F on O's site next to F on O's site in alpha-Al2O3 (space group R-3c) was studied in HSE06, where its metastable (-1/-2) thermodynamic transition level above the valence band edge equals 7.68 eV and its metastable (-1/-2) thermodynamic transition level below the conduction band edge equals 0.43 eV.
Within HSE06, the (Y$_{Hf}$ + Sc$_{Hf}$) complex in monoclinic hafnium(IV) oxide (space group No. 14) is found to have a metastable (0/-1) thermodynamic transition level above the valence band edge of 1.60 eV, a metastable (0/-1) thermodynamic transition level below the conduction band edge of 4.09 eV, a metastable (-1/-2) thermodynamic transition level above the valence band edge of 0.73 eV and a metastable (-1/-2) thermodynamic transition level below the conduction band edge of 4.96 eV.